Simulation summary

## BaAgBi in P-6m2, No. 187, (11-20) slab, 7.3-Å-thick slab
r²SCAN+SOC results
density of states N(E) averaged over approximately E<sub>F</sub> ± 0.2 eV: 0.243 states/eV per atom

## Ag<sub>2</sub>Bi<sub>2</sub>O<sub>2</sub>SSe in P4mm, No. 99, antimony-for-bismuth substitution (site 2 of 2), sublattice concentration 1/8
r²SCANh results
calculated largest energy gap near the Fermi level: 1.261 eV
calculated E<sub>LUMO</sub> − E<sub>HOMO</sub>: 1.261 eV

## CdSb<sub>6</sub>S<sub>8</sub>I<sub>4</sub> in P-1, No. 2, neutral cadmium antisite on the iodine site (3-fold site), 38 atoms per supercell
r²SCAN+D3(BJ) results
calculated largest energy gap near the Fermi level: 0.896 eV
calculated E<sub>LUMO</sub> − E<sub>HOMO</sub>: 0.000 eV

## Na<sub>2</sub>PdS<sub>2</sub> in Cmc2<sub>1</sub>, No. 36, selenium-for-sulfur substitution (5-fold site), sublattice concentration 1/20
r²SCAN+rVV10 results
energy of substitution: 0.29 eV

## Mo4AlSi3Ge4 in Imm2
r2SCAN meta-GGA results
volume: 14.4 Å3/atom

## Hf2ZrS3Se3 in R3, Bi substituting for Zr, 1 in 4
rVV10 results
energy of substitution: 4.13 eV

## Sc<sub>8</sub>Te<sub>5</sub>S<sub>3</sub>Se<sub>2</sub> in P1, No. 1
r2SCAN meta-GGA results
calculated E<sub>g</sub>: 0.00 eV

## RhCu<sub>5</sub> in R32, No. 155
DFT-LDA results
density of states N(E) averaged over approximately E<sub>F</sub> ± 0.4 eV: 0.534 states/eV per atom

## BaFe2Al9 in P6/mmm
PBEsol+DMFT results
long-time d-shell moment in the paramagnet (maximum over sites): 0.278 Bohr magnetons
maximum instantaneous local moment of a d shell: 1.618 Bohr magnetons

## MgSc<sub>2</sub>O in R3m, No. 160, (11-20) slab, 8.0-Å-thick slab
DFT-LDA results
density of states N(E) averaged over approximately E<sub>F</sub> ± 0.2 eV: 0.960 states/eV per atom

## In<sub>5</sub>P<sub>2</sub>As<sub>2</sub>Sb in Cm, No. 8, (010) slab, 4.3-Å-thick slab
PBEsol+D3 results
electron affinity (EA): 3.40 eV

## HfCuSiAs in P4/nmm, No. 129, (100) slab, 7.2-Å-thick slab
HSE06 hybrid DFT results
work function φ: 4.61 eV

## Ca<sub>2</sub>MgO<sub>3</sub> in Immm, No. 71, (001) slab, 9.8-Å-thick slab
HSE06 hybrid DFT results
electron affinity (EA): 1.00 eV

## Ge<sub>8</sub>SSe<sub>6</sub>Te in P1, No. 1, neutral interstitial lithium, 32 atoms per supercell
HSE06 hybrid DFT results
calculated E<sub>LUMO</sub> − E<sub>HOMO</sub>: 0.000 eV

## antiperovskite Ca3SnO in Pm-3m, Bi substituting for Sn, 1 in 8
r2SCAN meta-GGA results
lattice parameter a: 4.819 Å
⟨d⟩ from the doped site to its 12 NNs: 3.451 Å
ΔV/V (per-atom volumes): 0.032 %

## La<sub>2</sub>Pd<sub>4</sub>InSi<sub>3</sub> in P-4m2, No. 115, gold-for-palladium substitution (site 3 of 3), sublattice concentration 1/16
WC results
remark: doubtful: it includes the strain energy of another functional's geometry
energy of substitution: 0.45 eV

## Cs<sub>2</sub>TcBr<sub>4</sub>I<sub>2</sub> in I4/mmm, No. 139, (101) slab, 12.4-Å-thick slab
r2SCAN meta-GGA results
density of states N(E) averaged over approximately E<sub>F</sub> ± 0.2 eV: 1.542 states/eV per atom

## BeCdHgTe<sub>3</sub> in Cm, No. 8, (010) slab, 6.5-Å-thick slab
HISS+SOC results
calculated minimum direct energy gap: 2.373 eV

## Sc<sub>2</sub>CoGa in P4/mmm, No. 123, neutral vacancy on the gallium sublattice, 32 atoms per supercell
DFT (PBEsol) results
density of states N(E) averaged over approximately E<sub>F</sub> ± 0.4 eV: 0.587 states/eV per atom
spin polarization near the Fermi level: 6.52 %
total spin moment m<sub>s</sub> of the cell: 3.645 Bohr magnetons
largest single-site spin moment (m<sub>max</sub>): 0.739 Bohr magnetons

## Au<sub>7</sub>CuSn<sub>8</sub> in P-3m1, No. 164, neutral vacancy on the gold sublattice (site 2 of 4), 48 atoms per supercell
DFT-LDA results
density of states N(E) averaged over approximately E<sub>F</sub> ± 0.4 eV: 0.367 states/eV per atom

## Ga<sub>4</sub>AlAs<sub>3</sub>Sb<sub>2</sub> in Cm, No. 8, neutral vacancy on the arsenic sublattice (next to 1 Al and 3 Ga), 30-site supercell, all Δμ = 0 relative to the elemental phases
DFT (PBEsol) results
remark: doubtful
formation energy E<sub>f</sub>: 3.15 eV

## Zr<sub>2</sub>NbSi<sub>2</sub> in P4/mbm, No. 127, (101) slab, 11.4-Å-thick slab
r2SCAN meta-GGA results
density of states N(E) averaged over approximately E<sub>F</sub> ± 0.2 eV: 0.563 states/eV per atom

## Cu<sub>4</sub>Al<sub>3</sub> in R-3, No. 148
r2SCAN meta-GGA results
elastic modulus C<sub>33</sub>: 300.4 GPa
elastic modulus C<sub>44</sub>: 43.44 GPa
Hill-averaged Poisson ratio: 0.345

## monoclinic AlNbO<sub>4</sub>, rhodium-for-niobium substitution, sublattice concentration 1/6
r2SCAN meta-GGA results
calculated E<sub>LUMO</sub> − E<sub>HOMO</sub>: 0.767 eV

## SrMgPt<sub>2</sub>Sn in I-4m2, No. 119
DFT (PBEsol) results
density of states N(E) averaged over approximately E<sub>F</sub> ± 0.2 eV: 0.443 states/eV per atom
VRH shear modulus G: 27.41 GPa
VRH Young's modulus: 74.75 GPa
elastic modulus C<sub>11</sub>: 113.2 GPa
elastic modulus C<sub>12</sub>: 68.29 GPa
elastic modulus C<sub>13</sub>: 81.10 GPa

## ordered SrTe<sub>0.5</sub>Se<sub>2.5</sub> in Cmm2, No. 35
HSE06 hybrid DFT results
average nearest-neighbor distance for selenium atoms: 2.451 Å

## Ca5Sn3H in Fmmm, Sr substituting for Ca (4-fold site), 1 in 20
DFT (PBEsol) results
density of states N(E) averaged over approximately E<sub>F</sub> ± 0.4 eV: 0.468 states/eV per atom

## Ti<sub>2</sub>V<sub>2</sub>C<sub>3</sub>N in R-3m, No. 166, (11-20) slab, 4.4-Å-thick slab
DFT (PBEsol) results
density of states N(E) averaged over approximately E<sub>F</sub> ± 0.2 eV: 0.552 states/eV per atom

## Rh<sub>3</sub>Ni<sub>4</sub> in I4/mmm, No. 139
r2SCAN meta-GGA results
density of states N(E) averaged over approximately E<sub>F</sub> ± 0.4 eV: 1.109 states/eV per atom
spin polarization near the Fermi level: -44.76 %
largest single-site spin moment (m<sub>max</sub>): 0.926 Bohr magnetons

## LiSr4Nb3O12 in Im-3m
HSE06 hybrid DFT results
D<sub>calc</sub>: 5.313 g/cm^3
average nearest-neighbor distance: 2.127 Å
lattice parameter a: 8.030 Å
mean separation ⟨d⟩ between niobium and its 6 closest neighbors: 1.969 Å

## SrCuBiSe<sub>3</sub> in P2<sub>1</sub>/m, No. 11
DFT (PBEsol) results
volume: 25.7 Å3/atom

## PtPd<sub>8</sub>Sn<sub>2</sub> in Immm, No. 71, (001) slab, 11.8-Å-thick slab
HSE06 hybrid DFT results
calculated E<sub>g</sub>: 0.00 eV